According to r2SCAN, HfZr2NiCu2In3 in Amm2 has a volume of 18.0 Å^3/atom.
According to r2SCAN, Sc₄Ru₂CuIn in R3̄m has a volume of 17.8 Å^3/atom.
At the r2SCAN level, ScNiZn₅ in P4/mmm shows a volume of 15.5 Å^3/atom.
At the r2SCAN+rVV10 level, RbAgAu₂S₂ in C2/m shows a volume of 26.3 Å^3/atom.